Simulation summary

| compound | symmetry | case | functional | remark | ionization potential [eV] |
|---|---|---|---|---|---|
| CaV3O8(110) | No. 12 | t_film = 4.7 Å | DFT-r2SCAN | - | 6.42 |
| ordered Hg0.6Zn0.4Se0.2Te0.8(010) | No. 44 | t_film = 8.9 Å | DFT (LDA) | - | 5.10 |
| In4AlP4Sb | Imm2 | (010) surface, 8.4 Å film | DFT-HSE06 | - | 4.98 |
| Bi2InS4Cl(010) | No. 12 | t_film = 5.8 Å | r²SCAN+rVV10 | - | 5.78 |
| Fe2P2O7(010) | No. 14 | t_film = 9.8 Å | GAM | - | 4.34 |
| SrLa2S2F4(100) | No. 139 | t_film = 4.0 Å | DFT-PBEsol | - | 5.56 |
| Zr2Se3Te | C2/m | sheet, 2 layers | MS-B86bl | - | 5.01 |
| Y2Sc3GaN6 | C2/m | (100) surface, 20.6 Å film | DFT-PBEsol | - | 3.05 |
| ordered Ga0.6Al0.4P0.4Sb0.6(11-20) | No. 160 | t_film = 4.1 Å | DFT-HSE06 | - | 5.68 |
| CdInPSe | - | (11-20) film, about 8 Å thick (on the ordered crystal's own axes), with As for the outermost P | WC | - | 5.33 |
| ordered GaSe0.75S0.25 | No. 12 | two-dimensional structure, 3 monolayers | r²SCAN-L | doubtful | 5.46 |
| WSTe | - | two-dimensional structure | DFT-PBEsol | - | 5.00 |
| BaCaPb(101) | No. 129 | t_film = 8.9 Å | DFT-HSE06 | - | 3.70 |
| BeGeN2 | I-42d | (110) surface, 7.4 Å film | r²SCAN+SOC | - | 6.09 |
| HNiOCl(010) | No. 160 | t_film = 9.7 Å | HISS | - | 8.25 |
| Rb2NiH4(100) | No. 139 | t_film = 8.8 Å | DFT-PBEsol | - | 3.32 |